DFT results

DFT-r2SCAN predicts that substitutional hafnium on the manganese site (next to 4 Co and 4 Mn) in Mn2CoAl (space group #216) (1/16 substitution) has a computed occupied-unoccupied gap of 0.000 eV.
PET-OMat-S (machine-learned potential) predicts that ordered Al0.75In0.25P0.25As0.25Sb0.5 (space group #38) has an enthalpy of formation of -0.24 eV atom⁻¹.
DFT-HSE06 predicts that a neutral Ge vacancy in HfFe2Ge (space group Fm-3m) (32-atom cell) (remark: doubtful: the moment doesn't fit the electron count, so bands are partly filled on this k-mesh) has a computed occupied-unoccupied gap of 0.000 eV, a total spin moment m_s of the cell of 29.25 Bohr magnetons and a max. atomic spin moment m_s of 2.807 Bohr magnetons.
WC predicts that I substituting for Te in kotulskite (PdTe) (space group P63/mmc) (1 in 16) (remark: doubtful: it includes the strain energy of another functional's geometry) has a substitutional energy of 0.25 eV.
DFT-r2SCAN predicts that the CsI4 (001) surface (space group #14) (15.3-Å-thick slab) has an IP of 5.67 eV.
rVV10 gives TiVC (space group #160) a density of states within about 0.2 eV of the Fermi energy of 0.897 states/eV per atom and a mean Fermi velocity ⟨v_F⟩ of 2.616 10⁵ m/s.
DFT-HSE06 gives substitutional molybdenum on the tungsten site in Sc2WRh9 (space group #123) (1/4 substitution) a density of states within about 0.4 eV of the Fermi energy of 0.567 states/eV per atom.
MS-PBEl predicts that the neutral silver vacancy in Ti2AgAl3 (space group #166) (24 atoms per supercell, pure elements as reference) (remark: doubtful: it includes the strain energy of another functional's geometry) has a formation enthalpy of 0.94 eV.
HLE16 gives the ordered Cd0.2Hg0.8Te (010) surface (space group #44) (11.5-Å-thick slab) an IP of 6.45 eV.
r2SCANh predicts that InAl7N8 (space group Pm) has a computed largest gap near E_F of 3.885 eV and a computed occupied-unoccupied gap of 3.885 eV.
DFT-r2SCAN predicts that In4AgAu7Bi2Sb2 (space group #8) (remark: doubtful: the cell and its end members may not have kept one structure) has a mixing energy relative to In2Au4BiSb and In2Ag4BiSb in the Amm2 structure of -0.264 meV atom⁻¹.
PET-MAD-S 1.6 (machine-learned potential) gives the Ti2Nb3N5 (010) surface (space group #12) (8.6-Å-thick slab) a surface energy σ of 1.01 J m-2.
DFT-PBEsol gives NbCo5PtAl (space group #38) a density of states within about 0.4 eV of the Fermi energy of 1.187 states/eV per atom, a spin polarization ratio near the Fermi energy of -38.94 % and a max. atomic spin moment m_s of 1.096 Bohr magnetons.
DFT-PBEsol gives cobalt pyroborate (Co2B2O5) (space group #2) a max. atomic spin moment m_s of 2.538 Bohr magnetons.
DFT-r2SCAN gives Mg2AgPd3Zn2 (space group #69) (remark: doubtful: it relaxed to a cell whose proportions differ from the given one's by over 8%) a density of states within about 0.4 eV of the Fermi energy of 0.336 states/eV per atom, a maximum zone-centre vibrational frequency of the computational cell of 303.6 cm-1 and a mixing energy relative to MgAg2Zn and MgPd2Zn in the P4/mmm structure of 20.78 meV atom⁻¹.
DFT-PBEsol predicts that the (100) surface of Fe3Ni2 (space group Pmna) (6.0 Å film) has a density of states within about 0.2 eV of the Fermi energy of 1.136 states/eV per atom, a spin polarization ratio near the Fermi energy of -60.29 % and a max. atomic spin moment m_s of 2.727 Bohr magnetons.
DFT-r2SCAN predicts that the ordered Cd0.5Zn0.5S0.75Te0.25 (11-20) surface (space group #160) (6.1-Å-thick slab) has a computed bandgap energy of 2.23 eV.
MS0 gives the neutral vanadium vacancy in VSiSb (space group #129) (24 atoms per supercell, pure elements as reference) (remark: doubtful: it includes the strain energy of another functional's geometry) a formation enthalpy of 2.47 eV.
PET-MAD-S 1.6+D3(BJ) (machine-learned potential) predicts that Pd3V2S8 (space group #164) (remark: doubtful: it relaxed to a cell whose proportions differ from the given one's by over 8%) has a lowest zone-center optical phonon frequency (negative if imaginary) of 79.02 cm-1.
HISS predicts that a neutral magnesium-on-strontium antisite in BaSrMgTaO6 (space group #216) (supercell size: 40 atoms) has a density of states within about 0.4 eV of the Fermi energy of 0.476 states/eV per atom.
DFT-PBEsol gives Ta substituting for Nb (next to 12 Co, 1 Nb and 3 Pt) in Nb3Co8Pt (space group P3m1) (1 in 9) (remark: not the ground state) a density of states within about 0.4 eV of the Fermi energy of 1.311 states/eV per atom, a spin polarization ratio near the Fermi energy of -7.26 %, a total spin moment m_s of the cell of 5.277 Bohr magnetons and a max. atomic spin moment m_s of 0.673 Bohr magnetons.
PET-OMat-S (machine-learned potential) gives the Ga3Bi (0001) surface (space group #194) (9.2-Å-thick slab) a surface energy σ of 0.33 J m-2.
DFT-HSE06 gives Mg3PdAl (space group Pmmn) a density of states within about 0.4 eV of the Fermi energy of 0.315 states/eV per atom.
DFT-PBEsol gives the SrMgAg2In2 (10-10) surface (space group #164) (12.3-Å-thick slab) a workfunction of 4.18 eV.
r2SCAN+rVV10 predicts that substitutional carbon on the phosphorus site (3-fold site) in AlB2N2P (space group #156) (25% C-doped) has a lattice parameter a of 2.651 Å, a c lattice constant of 19.67 Å, an average distance from the dopant site to its 3 nearest neighbors of 1.532 Å and a relative variation of the volume per atom of -3.814 %.
r2SCAN+D3(BJ) gives HfTe2Cl2 (space group C2/m) a volume of 27.4 Å³/atom.
DFT-HSE06 predicts that the TiPd4Al3 (11-20) surface (space group #166) (4.3-Å-thick slab) (remark: doubtful: it includes the strain energy of another functional's geometry) has a surface energy σ of 1.46 J m-2.
DFT-r2SCAN predicts that substitutional germanium on the carbon site (site 3 of 5) in Nb2Si3C5 (space group #156) (1/20 substitution) has a density of states within about 0.4 eV of the Fermi energy of 0.321 states/eV per atom.
DFT-HSE06 gives the ScBiO3 (001) surface (space group #14) (3.8-Å-thick slab) an IP of 6.67 eV.
DFT-PBEsol gives pyrite-type ruthenium disulfide (space group #205) a lattice parameter a of 5.580 Å, a calculated density of 6.317 g cm⁻³, a mean NN distance of 2.242 Å and a minimum nearest-neighbour distance of 2.195 Å. Experiment gives it a = 5.6 Å (pyrite, 298 K, X-ray diffraction) and a density of 6.248 g/cm³ (pyrite, 298 K, X-ray diffraction).
MS0 predicts that the (100) surface of TiVAs (space group P4/nmm) (5.3 Å film) has a density of states within about 0.2 eV of the Fermi energy of 0.750 states/eV per atom.
MACE-MPA-0 (machine-learned potential) predicts that substitutional phosphorus on the sulfur site in CdHg2S2Se (space group #36) (1/12 substitution) has a substitutional energy of 0.92 eV.